Computed values

[r2SCAN] W5SrGe3 (P-3m1): net magnetization = 0.00 μ_B/atom
[r2SCAN+U] ZrVO3 (Pna21): net magnetization = 0.00 μ_B/atom
[r2SCAN+U] Fe2AlVO6 (P1): ΔE_f = -2.29 eV atom⁻¹
[r2SCAN] NbOF (P4/mmm): ΔE_f = -2.76 eV atom⁻¹